Computed values

Within r2SCAN+rVV10, Pca2₁ HfO2 with Sc on 12.5% and Ta on 12.5% of the cation sites (unstressed, a single quasi-random Hf24Sc4Ta4O64 supercell, uniform P reversal in which polar and spacer layers trade places) is found to have a volume per cation site (TS) of 34.60 Å3 and a calculated bandgap energy (at the transition state) of 4.47 eV.